Simulation summary

an adlayer of atomic I on Al-terminated θ-CuAl2(001), 1.46 nm² cell
functional: RPBE//rev-vdW-DF2
remark: not checked against measurements
mean formation energy per adsorbate at 6.2 per nm², against I2(g): -1.21 eV
mean formation energy per adsorbate at 6.8 per nm², against I2(g): -1.04 eV

4H-silicon carbide (space group P6$_3$mc, hexagonal), 4H polytype, hexagonal (h) C site
functional: DFT (PBEsol)
C–Si distance to the 3 nearest Si neighbors: 1.88 angstrom
C–Si stretching force constant for the 3 nearest Si neighbors: 10.4 eV/Å²
4th shortest C–Si interatomic distance: 1.90 angstrom
spring constant along the line from carbon to the 4th closest silicon atom: 9.7 eV/Å²

hydroxylated monoclinic HfO$_2$(001) with 7.6×10¹⁴ cm⁻² bridging OH groups, reaction O-H* + Ti(OiPr)4 → O-Ti(OiPr)3* + iPrOH (first ligand exchange), 1.06 nm² cell
functional: RPBE//r2SCAN+rVV10
remark: not checked against measurements
adsorption energy before reaction, E(adsorbed) − E(separated): 0.84 eV
E$_{rxn}$ (separated products vs. separated reactants): 0.48 eV
reaction energy from separated reactants to separated products, best site found: 0.05 eV
reaction energy from separated reactants to adsorbed products, before desorption: 1.10 eV
desorption energy of the gaseous product: -0.62 eV

gaseous RhMe, name: methylrhodium
functional: B2GP-PLYP-D3(BJ)//ωB97X-D3(BJ)
remark: not checked against measurements; a ground state's spin is unsure; spin-contaminated
first vertical ionization energy: 8.10 eV
adiabatic ionisation energy: 8.00 eV
E(neutral) − E(anion) with both at the neutral equilibrium geometry: 0.64 eV
adiabatic EA: 0.67 eV

aluminum (space group Fm$\bar{3}$m, cubic), open [11$\bar{2}$] step on the (111) surface, unreconstructed, one layer high, from the vicinal (243) surface with terraces 8.5 Å wide, for the Al atom with 8 neighbours within 3.41 Å
functional: DFT (PBEsol)
outward relaxation perpendicular to the vicinal surface relative to the bulk-terminated position: -0.02 angstrom
average change from bulk in the lengths of bonds to neighboring atoms: -0.6 %

gaseous LaCl2⁻, singlet, anion of: lanthanum dichloride
functional: ωB97X-D3(BJ)
zero-point energy: 0.039 eV

free pair of neutral sodium and iodine atoms, lowest electronic state found, the interaction energy over the bare nuclei's repulsion
functional: scalar-relativistic r2SCAN
remark: not checked against measurements
screening function at r = 0.2 Å: 0.246
screening function at r = 0.25 Å: 0.190
screening function at r = 0.3 Å: 0.151
screening function at r = 0.35 Å: 0.123
screening function at r = 0.4 Å: 0.100
screening function at r = 0.45 Å: 0.0814

surface reaction MoBr$_4$(ads) + Si(ads) → MoBr$_3$(ads) + SiBr(ads) on Mo(110)
functional: r2SCAN+rVV10//rev-vdW-DF2
remark: the same calculation in rev-vdW-DF2 missed its lab check; the barrier may be far too high, as the path may not begin at the reactant's lowest pose; only an estimate, as no saddle converged; a reactant or product has no intact minimum
E$_{act}$ vs. separately adsorbed reactants: 1.76 eV

amorphous oxide of In and Ga in the atomic ratio 3:1, O atom (neighbours In at 2.13 Å (which has 6 O), In at 2.16 Å (6 O), In at 2.16 Å (6 O), In at 2.18 Å (6 O)), defect-free, quenched sample 1, 1 eV broadening, energy scale calibrated to ZnO's measured peak
functional: r2SCAN with half a core hole
remark: not checked against measurements; a learned potential made the glass
absolute height of the 1st of 2 peaks in the oxygen K-edge absorption spectrum: 1.38 Mb
absolute height of the 2nd of 2 peaks in the oxygen K-edge absorption spectrum: 1.12 Mb

clean GaN (11$\bar{2}$0) facet, reaction Ge (adatom) + Ga (top layer) → Ge (top layer) + Ga (adatom) (an adatom's exchange into the top layer), 1.14 nm² cell
functional: transition-state theory on ωB97M-V//r2SCAN+rVV10
remark: not checked against measurements
log k (base 10, s⁻¹), 700 °C: 6.3
log k (base 10, s⁻¹), 900 °C: 7.5
log k (base 10, s⁻¹), 1100 °C: 8.3

sapphire (alumina), P-for-Al substitution, charge -1, spin 1/2, about C3 symmetry, nucleus: O with 3 Al at 1.78 to 1.88 Å, 2.62 Å from the atom with the most spin, mean of 3 alike
functional: hybrid DFT (HSE06)
¹⁷O isotropic hyperfine coupling constant: -18.3 MHz
¹⁷O anisotropic hfi parameter (A∥ − a)/2: -4.31 MHz
¹⁷O C$_Q$: 3.05 MHz
asymmetry parameter of the electric-field-gradient (EFG) tensor: 0.65
site spin magnetisation (Voronoi-cell integration): 0.030 electrons
N$_s$↑ − N$_s$↓ in the atom's PAW sphere: 0.002 electrons

cyclo[C(CH(CH$_3$)$_2$)CH(O)CHC(CH$_2$)CHCH]* on Ru(0001)
functional: optB88-vdW//rev-vdW-DF2
remark: the same calculation in rev-vdW-DF2 missed its lab check
formation energy taking CH$_4$(g), H$_2$O(g) and H$_2$(g) as reference states: 6.73 eV

O DB (two Hf backbonds) + H near the a-HfO$_2$/ML-WSe$_2$ interface, 1.6 Å into the amorphous HfO2 from interface 1
functional: HISS
remark: one site in one model; a lower structure may be missing; not checked against measurements
binding energy with respect to atomic H (positive = exothermic binding), q = 0 → 0: 5.18 eV
binding energy (positive if bound) relative to a free H atom (Fermi level at the VBM of monolayer WSe2): 4.33 eV
binding energy (positive if bound) relative to a free H atom (Fermi level at mid-gap of monolayer WSe2): 3.42 eV
binding energy (positive if bound) relative to a free H atom (Fermi level at the CBM of monolayer WSe2): 2.51 eV

gaseous Ge(SH)⁻, triplet, anion of: (sulfanyl)germanium
functional: PBE0-D3(BJ)//ωB97X-D3(BJ)
remark: the singlet is spin-contaminated, so the true gap is probably about twice this
E(singlet) − E(triplet): 0.20 eV

MoSi2 (space group I4/mmm), free-standing 0.45 nm thick (110) film, 2 atomic layers, 300 K, current along [1-1-1]
functional: PBEsol + non-self-consistent spin-orbit coupling on rescaled r2SCAN geometries
remark: not checked against measurements
width-normalized ballistic conductance at ΔE$_F$ = -0.2 eV: 6.26 G₀/nm
width-normalized ballistic conductance at ΔE$_F$ = -0.1 eV: 5.31 G₀/nm
width-normalized ballistic conductance at ΔE$_F$ = +0.1 eV: 3.75 G₀/nm
width-normalized ballistic conductance at ΔE$_F$ = +0.2 eV: 4.07 G₀/nm

stack of HfO2/SiO2 on Si0.5Ge0.5(001) strained to Si, interface 2, the first interface of SiO2 with HfO2
functional: hybrid DFT (HSE06)
remark: one small model of the interface; the alloy is an ordered stand-in; this method missed its lab check
VBM of a-SiO$_2$ referenced to the VBM of a-HfO$_2$: -0.30 eV
conduction band edge offset between amorphous SiO$_2$ and amorphous HfO$_2$ (positive when the SiO$_2$ edge is lower): -1.61 eV